According to r2SCAN with spin–orbit coupling, p-type transport in ordered CdTe₀.₅Se₀.₅ (I4̄2d) (remark: The undoped crystal's own electrons and holes change the coefficient by 10 μV/K or more up to 10¹⁸ per cm³ at 900 K, and the second set's often at heavier doping and lower temperature too. Those values hang on the gap, and on giving electrons and holes the same relaxation time. r2SCAN usually makes a gap too narrow. HSE06 gives these bands a gap of 1.27 eV) has a S (900 K, doping 1e+18 cm⁻³) of 605 uV/K, a S (900 K, doping 1e+19 cm⁻³) of 456 uV/K, a S (900 K, doping 1e+20 cm⁻³) of 265 uV/K and a S (900 K, doping 1e+21 cm⁻³) of 110 uV/K.
According to r2SCAN with spin–orbit coupling, n-type carriers in ordered Mg₀.₇₅Cd₀.₁₂₅Zn₀.₁₂₅O (P4/mmm) has a S (900 K, doping 1e+18 cm⁻³) of -482 uV/K, a S (900 K, doping 1e+19 cm⁻³) of -287 uV/K and a S (900 K, doping 1e+20 cm⁻³) of -116 uV/K.
According to r2SCAN with spin–orbit coupling, n-type carriers in ZnAsF₇ (Imma) has a S (900 K, doping 1e+18 cm⁻³) of -594 uV/K, a S (900 K, doping 1e+19 cm⁻³) of -396 uV/K, a S (900 K, doping 1e+20 cm⁻³) of -207 uV/K and a S (900 K, doping 1e+21 cm⁻³) of -66 uV/K.
At the HSE06 with spin–orbit coupling level, n-type carriers in Mo₂PbTl₂O₈ (R3̄m) shows a S (900 K, doping 1e+18 cm⁻³) of -710 uV/K, a S (900 K, doping 1e+19 cm⁻³) of -511 uV/K, a S (900 K, doping 1e+20 cm⁻³) of -313 uV/K and a S (900 K, doping 1e+21 cm⁻³) of -121 uV/K.